{"compound": "an O vacancy holding one H in amorphous Ga-Sn oxide (Ga:Sn = 1:1)", "method": "HISS", "remark": "a learned potential made the glass; not checked against measurements; leaves out levels buried in the valence band; some of its traps are shallow in r2SCAN, and may ionise in a larger cell", "SD over sites of the filled KS defect level, q = -1 [eV]": 0.41}